First-principles data

According to LDA, Na₄AgCl₅ [#71] has a CBM effective mass of 0.41 m0.
At the r2SCAN+rVV10 level, Al2PSb [R3m] (+2% biaxial strain in the (0001) plane, other dimensions held) shows an E_strained − E_unstrained of 9.817 meV atom⁻¹ and a mean in-plane stress (negative in compression) of 3.096 GPa.